With HISS, we obtain for N occupying the oxygen site in a-InGaZnO4 cooled from the melt at 270 K/ps (where the host O atom was bonded to Zn at 2.00 and 2.00 Å, to In at 2.09 Å and to Ga at 2.26 Å) (remark: a learned potential made the glass; not checked against measurements, and a related check on crystals missed; a single hole may be bound too weakly; one site in one model; includes a lasting rearrangement of the glass) a correlation energy U of 0.32 eV. With r²SCAN, we obtain for an O vacancy near the interface of nitrided SiO2 on the polar faces of 4H-SiC (3.0 Å into the amorphous SiO2 from interface 1, the Si face, (0001), of 4H-SiC against nitrided SiO2, at a site bonded to 2 Si) (remark: one site in one model; a lower state of another sort isn't counted; the same calculation in HSE06 missed its lab check) a Hubbard U of the defect level, U_eff, with q = +1 as the middle charge state of -0.60 eV.